Tl substituting for Au at the Σ7 (321)[-111] symmetric tilt grain boundary in fcc Au, one Tl atom per 0.32 nm² of boundary, pulled along its normal at 0 K with the lateral lattice held, 44-site bicrystal 5.1 Å across at its narrowest with boundaries 12 Å apart, strain counted from the clean bicrystal's length by DFT (r2SCAN) (remark: a rearranged structure's, as it gave way in part first, so it may depend much on the loading steps) -> distance between the Au-Au neighbours that the load stretches most (at the highest stress) 4.92 Å, radius of the largest void, to the nearest nucleus (at the highest stress) 2.6 Å, largest lateral slip between neighbouring atoms (at the highest stress) 2.0 Å